{"formula": "aqueous [RhCl5(H2O)]²⁻", "case": "octahedral, singlet", "xc": "B3LYP-D4/C-PCM with no outer waters", "length of the O–H bond to the most positive H atom [Å]": 0.975, "zero-point vibrational energy (ZPVE) [kJ/mol]": 81.3, "coordination number of the Rh center": 6}